DFT results

Within r2SCAN, vanadium diffusing interstitially in orthorhombic HfO$_{2}$ [Pca2$_{1}$] (polar orthorhombic, +2 charge state, unpaired electrons: 3) (remark: r2SCAN's barrier changed by +0.32 eV from the smaller supercell to the larger, so it may not be converged in the cell's size) is found to have a migration barrier (along [0 0 1]) of 2.95 eV. Sb diffusing interstitially in GaP (-1 charge state) was studied in HSE06, where its migration barrier (in all three dimensions) equals 1.88 eV. Within HSE06, Si migration by the interstitial mechanism in C (diamond-cubic, charge 0, unpaired electrons: 2) (remark: If the spin changes on the way, to 0 unpaired electrons, the barrier in r2SCAN could be as low as 4.75 eV; If the spin changes on the way, to 0 unpaired electrons, the barrier in HSE06 could be as low as 4.83 eV, or lower if opposite spins part) is found to have a migration barrier (in all three dimensions) of 6.84 eV. Within RPA+ on HSE06's orbitals, Zn diffusing interstitially in Y$_{2}$O$_{3}$ (bixbyite, neutral) (remark: In r2SCAN a form with the displaced host atom further from the guest, or the host further rearranged, lies up to 0.4 eV below the lowest compact form; this method missed its lab check) is found to have a migration barrier (in all three dimensions) of 0.32 eV. Zn vacancy diffusion in tetragonal ordered ZnTe$_{0.5}$Se$_{0.5}$ [P$\bar{4}$m2] (ion charge: 2, path: the easiest) was studied in r²SCAN+rVV10 on a learned potential's paths, where its migration barrier equals 0.95 eV. Within HSE06, N diffusing interstitially in ZnS (zinc-blende, +1 charge state, unpaired electrons: 2) (remark: If the spin changes on the way, to 0 unpaired electrons, the barrier in r2SCAN could be as low as 1.32 eV; If the spin changes on the way, to 0 unpaired electrons, the barrier in HSE06 could be as low as 1.35 eV; In r2SCAN, in the smaller cell, this record's own spin lies at only 1.59 eV at the highest saddle of the path with 0 unpaired electrons; this method missed its lab check) is found to have a migration barrier (in all three dimensions) of 1.99 eV. Vacancy-assisted diffusion of substitutional Ta on Zr sites in monoclinic ZrO$_{2}$ [P2$_{1}$/c] (monoclinic, -3 charge state) was studied in r2SCAN, where its migration barrier (along [0 0 1]) equals 3.26 eV, its top of the highest hop in which the guest moves equals 2.31 eV, its upper bound on the migration barrier (within the (1 0 0) plane) equals 3.36 eV and its upper bound on the migration barrier (in all three dimensions) equals 4.16 eV. Within HSE06, Zr diffusing interstitially in AlAs (+1 charge state, unpaired electrons: 3) (remark: If the spin changes on the way, to 1 unpaired electrons, the barrier in r2SCAN could be as low as 1.82 eV) is found to have a migration barrier (in all three dimensions) of 2.34 eV.